DFT results

With r²SCAN + SOC, we obtain for conduction-band electrons in ordered ZnSnAs1.5P0.5 (space group #5) (remark: The undoped crystal's own electrons and holes change the coefficient by 10 μV/K or more up to 10¹⁸ per cm³ at 900 K, and the second set's often at heavier doping and lower temperature too. Those values hang on the gap, and on giving electrons and holes the same relaxation time. r2SCAN usually makes a gap too narrow. HSE06 gives these bands a gap of 0.95 eV) a Seebeck coefficient at 900 K (doping 1e+18 per cm³) of -284 μV/K, a Seebeck coefficient at 900 K (doping 1e+19 per cm³) of -195 μV/K and a Seebeck coefficient at 900 K (doping 1e+20 per cm³) of -173 μV/K.
With r²SCAN + SOC, we obtain for conduction-band electrons in zircon-type DyVO4 a Seebeck coefficient at 900 K (doping 1e+18 per cm³) of -661 μV/K, a Seebeck coefficient at 900 K (doping 1e+19 per cm³) of -463 μV/K, a Seebeck coefficient at 900 K (doping 1e+20 per cm³) of -269 μV/K and a Seebeck coefficient at 900 K (doping 1e+21 per cm³) of -103 μV/K.